First-principles data

We ran vdW-DF3-opt1 on orthorhombic Cu2Co2AlTa (No. 44) (remark: doubtful: it includes the strain energy of another functional's geometry) and found that its energy of mixing ΔE_mix (reference states: TaAlCo4 and TaAlCu4, both in space group F-43m) is -6.767 meV per atom. We ran r2SCAN on a Ru substitutional on Fe (Ru_Fe) (14-fold site) in tetragonal Fe3Ta2Ti (No. 123) (substituted fraction x = 1/12) (remark: doubtful) and found that its near-Fermi-level density of states (DOS, window half-width ≈ 0.4 eV) is 0.652 states/eV per atom, its spin polarization near E_F is 42.62 %, its net spin magnetisation per cell is 7.905 μB and its largest local spin magnetic moment μ_spin is 1.555 μB. We ran HISS on the (010) surface of InGaB2As4 (P1) (3.7 Å film) and found that its computed electronic band gap is 2.20 eV. When a tetragonal Al2InAs2Sb(100) slab (No. 119) (4.2 Å thick) is calculated with LDA, the EA is 3.80 eV. We ran HSE06 on a cubic In2AuPd(110) slab (No. 225) (7.0 Å thick) and found that its computed electronic band gap is 0.00 eV. When a Cl substitutional on Se (Cl_Se) (site 4 of 4) in monoclinic W3TaS4Se4 (No. 8) (substituted fraction x = 1/8) is calculated with rVV10, the substitution energy E_sub is -1.04 eV. When a rhombohedral CoIr(10-11) slab (No. 166) (9.1 Å thick) is calculated with r2SCAN (remark: doubtful: the cells may differ in a second way, such as a distortion that only some of them made, so their differences needn't come from the stated change), the surface energy is 2.37 J m⁻². We ran HSE06 on the (101) surface of V5Pt4Ni (P4/mmm) (5.3 Å film) and found that its computed electronic band gap is 0.00 eV. When a rhombohedral RhFrF6(11-20) slab (No. 148) (12.0 Å thick) is calculated with r2SCAN, the surface energy is 0.09 J m⁻². We ran HSE06 on a neutral vacancy on the Mg sublattice (v_Mg) (site 3 of 3) in tetragonal VMg6CaO8 (No. 123) (pure-element reservoirs, 32-atom supercell) and found that its formation energy E_f is 3.26 eV. When an orthorhombic AlInAsSb(100) slab (No. 31) (19.5 Å thick) is calculated with SG4 (remark: doubtful: it includes the strain energy of another functional's geometry), the surface energy is 0.49 J m⁻². When a monoclinic Ga2InBAs4(010) slab (No. 8) (3.9 Å thick) is calculated with PBEsol, the surface energy is 0.44 J m⁻². When orthorhombic SnGaPtBaGe (No. 39) is calculated with PBEsol, the compression modulus is 75 GPa. When O substituting for N (next to 4 In) in In4GaAlN6 (R3) (1 in 12) is calculated with HSE06, the substitution energy E_sub is -1.95 eV. When a neutral vacancy on the Se sublattice (V_Se) (site 4 of 6) in triclinic BaB2SiSe6 (No. 1) (pure-element reservoirs, 30-atom supercell) is calculated with PBEsol, the formation energy E_f is 2.05 eV. We ran SevenNet-0 (machine-learned potential) on hexagonal InPtSr (No. 189) (remark: without LO-TO splitting) and found that its ω_max(Γ) is 124 cm-1. When a freestanding sheet of triclinic SbBO3 (No. 2) (N = 4 layers) is calculated with LDA, the ionization potential is 6.00 eV. We ran HSE06 on Si substituting for Ge in orthorhombic MgGeN2 (Pna21) (1 in 8) and found that its substitution energy E_sub is -2.41 eV. When a tetragonal NiCs2Br5(100) slab (No. 107) (7.5 Å thick) is calculated with PBEsol, the net magnetic moment μ is 0.12 μ_B/atom. We ran LDA on rhombohedral SnMnY2O6 (No. 146) and found that its computed largest eigenvalue gap in the neighborhood of the Fermi level is 0.919 eV and its computed energy gap between occupied and unoccupied states is 0.919 eV. When a cubic PtSbTe(001) slab (No. 198) (6.5 Å thick) is calculated with r2SCAN, the computed electronic band gap is 0.00 eV. When an orthorhombic InCu2Pt3(010) slab (No. 65) (6.0 Å thick) is calculated with BEEF-vdW, the work function Φ is 5.05 eV. When an Ag substitutional on Ru (Ag_Ru) in orthorhombic Co3RuMn4 (No. 47) (substituted fraction x = 1/4) is calculated with r2SCAN, the substitution energy E_sub is 0.87 eV. When hexagonal Sc5Sb3S (No. 193) is calculated with MACE-MPA-0 (machine-learned potential), the Hill-averaged shear modulus G_H is 43.42 GPa, the Young's modulus (Voigt–Reuss–Hill average) is 111.6 GPa, the elastic stiffness constant C11 is 164.8 GPa, the elastic stiffness constant C12 is 68.65 GPa, the elastic stiffness constant C13 is 51.85 GPa and the elastic stiffness constant C33 is 119.9 GPa.